Calculated properties

DFT-HSE06 predicts that the I(i)⁰ defect in CoRb2I4 (P2_1/m) (28 atoms/cell) (remark: doubtful) has a calculated widest band gap in the vicinity of the Fermi level of 1.773 eV.
HISS predicts that Ge8S3Se3Te2 (Cm) has a calculated widest band gap in the vicinity of the Fermi level of 1.405 eV and a calculated energy gap between occupied and unoccupied states of 1.405 eV.
SCAN+rVV10 predicts that the Te(I) defect (site 2 of 8) in 8H-CdI2 (P3m1) (1 of 24 replaced) has a calculated widest band gap in the vicinity of the Fermi level of 1.681 eV and a calculated energy gap between occupied and unoccupied states of 0.308 eV. As measured, undoped CdI2 (phase not stated) has a band gap of 3.5 eV.
HISS gives ZrCs2Se3 (Cmcm) a calculated widest band gap in the vicinity of the Fermi level of 2.586 eV and a calculated energy gap between occupied and unoccupied states of 2.586 eV.